Calculated properties

crystal  symmetry  case  method  calculated min. direct gap [eV]
Ce3Pd3Bi4  I-43d  -  MS2  0.31
pyrite iron disulfide  -  based on the r2SCAN crystal structure  HLE17  1.38